K2TiMoO6 (P4/mmm)
functional: DFT (PBEsol)
volume: 12.0 Å³/atom